Al_Ti at the Σ5 (310)[001] symmetrical tilt grain boundary in B1 TiN, one impurity atom per 0.57 nm² by RPBE (remark: not checked against measurements) → Rice-Wang change in the work of separation per solute atom (negative if embrittling) (solute at its most stable site on either fracture surface) 0.06 eV
interfacial Ag at coincident Mo(110)/w-AlN(000-1) (N-terminated), A = 0.84 nm² per solute, coincidence lattice of 6:5 surface meshes, azimuthal rotation 19.5°, AlN strained by 1.4% and -0.6% by r²SCAN (remark: this method missed its lab check; an idealized interface, with no sites tried inside the AlN) → Rice-Wang change in the work of separation per solute atom (negative if embrittling) (solute on the Mo fracture surface) -0.73 eV, change in the work of separation per area (solute on the Mo fracture surface) -0.14 J/m²
Al substituted for Mo at the coincidence heterointerface between (110)-oriented tetragonal MoSi2 and (0001)-oriented β-Si3N4, A = 0.53 nm² per solute, coincidence lattice of 3:1 surface meshes, azimuthal rotation 29.9°, Si3N4 strained by 3.1% and 2.8% by r²SCAN (remark: this method missed its lab check; an idealized interface, with no sites tried inside the Si3N4; the fracture surfaces are metastable; may not be fully relaxed) → Rice-Wang change in the work of separation per solute atom (negative if embrittling) (solute on the MoSi2 fracture surface) 0.17 eV, change in the work of separation per area (solute on the MoSi2 fracture surface) 0.05 J/m²
Al at the coincidence interface of Ir(111) with Ti(0001), one solute atom per 1.02 nm², matched at 16:13 surface cells, rotated by 13.9°, Ti strained by 2.7% and 2.7% by GGA-PBEsol (remark: the same calculation in r2SCAN missed its lab check; an idealized interface, with no sites tried inside the Ti; the interface's composition is only metastable; a lower structure may exist; the conductor would break within itself first) → Rice-Wang change in the work of separation per solute atom (negative if embrittling) (solute on the Ir fracture surface) -0.54 eV
Ni substituting for Al at the coincidence interface of Al3Sc(111) with O-terminated α-quartz SiO2(0001), one solute atom per 0.87 nm², matched at 3:4 surface cells, rotated by 30°, SiO2 strained by 1.7% and 1.7% by GGA-PBEsol (remark: the same calculation in r2SCAN missed its lab check; an idealized interface, with no sites tried inside the SiO2; the partner has distorted; a lower structure may exist; the conductor would break within itself first; the fracture surfaces are metastable; the bare oxygen-rich face may have a lower form) → Rice-Wang change in the work of separation per solute atom (negative if embrittling) (solute on the Al3Sc fracture surface) 1.07 eV
Co substituting for Ti at the coincidence interface of C54 TiSi2(001) with Ti-terminated TiN(111), 1 solute atom/1.38 nm², supercell matching 7:19 surface cells, rotation θ = 4.2°, ε(TiN) = -3.1%, -3.6%, with a < b < c by RPBE (remark: the same calculation in r2SCAN missed its lab check; an idealized interface, with no sites tried inside the TiN; the host has moments that may be an artifact; the interface was relaxed in a higher electronic state; the fracture surfaces are metastable; the conductor would break within itself first) → Rice-Wang change in the work of separation per solute atom (negative if embrittling) (solute on the TiN fracture surface) 1.58 eV
Hf segregant at the N-terminated Cu(111)/WC-type TaN(0001) coincidence interface, A = 0.66 nm² per solute, coincidence lattice of 4:3 surface meshes, azimuthal rotation 30°, TaN strained by -0.6% and -0.6% by RPBE (remark: the same calculation in r2SCAN missed its lab check; an idealized interface, with no sites tried inside the TaN; may depend strongly on the coverage; the two sides sheared, so it depends on the coverage; the fracture surfaces are metastable) → Rice-Wang change in the work of separation per solute atom (negative if embrittling) (solute on the TaN fracture surface) -0.12 eV
Ni at the Σ13 (510)[001] symmetric tilt grain boundary in bcc Mo, one solute atom per 0.76 nm² by RPBE (remark: only its sign in r2SCAN was checked against measurements) → Rice-Wang change in the work of separation per solute atom (negative if embrittling) (solute left where the cleavage finds it) 0.03 eV
Ti substituting for Sc at the coincidence interface of Al3Sc(111) with Ti-terminated TiN(111), A = 0.87 nm² per solute, coincidence lattice of 1:4 surface meshes, azimuthal rotation 0°, TiN strained by -3.4% and -3.4% by RPBE (remark: the same calculation in r2SCAN missed its lab check; an idealized interface, with no sites tried inside the TiN; the conductor would break within itself first) → Rice-Wang change in the work of separation per solute atom (negative if embrittling) (solute on the TiN fracture surface) 3.04 eV
Mn substituting for Co at the coincidence interface of Si-terminated CoSi2(111) with N-terminated wurtzite AlN(000-1), one solute atom per 1.10 nm², matched at 9:13 surface cells, rotated by 13.9°, AlN strained by 0.7% and 0.7% by r²SCAN (remark: this method missed its lab check; an idealized interface, with no sites tried inside the AlN; the conductor would break within itself first) → Rice-Wang change in the work of separation per solute atom (negative if embrittling) (solute on the CoSi2 fracture surface) 0.82 eV, change in the work of separation per area (solute on the CoSi2 fracture surface) 0.12 J/m²
Cl-doped Σ13 (31-40)[0001] symmetric tilt grain boundary in hcp Ru, one impurity atom per 0.83 nm² by GGA-PBEsol (remark: only its sign in r2SCAN was checked against measurements) → Rice-Wang change in the work of separation per solute atom (negative if embrittling) (solute at its most stable site on either fracture surface) -4.50 eV
Zr segregant at the Ta-terminated Ir(111)/WC-type TaN(0001) coincidence interface, A = 1.02 nm² per solute, coincidence lattice of 16:13 surface meshes, azimuthal rotation 13.9°, TaN strained by 2.7% and 2.7% by GGA-PBEsol (remark: the same calculation in r2SCAN missed its lab check; an idealized interface, with no sites tried inside the TaN; the conductor would break within itself first) → Rice-Wang change in the work of separation per solute atom (negative if embrittling) (solute on the TaN fracture surface) 2.12 eV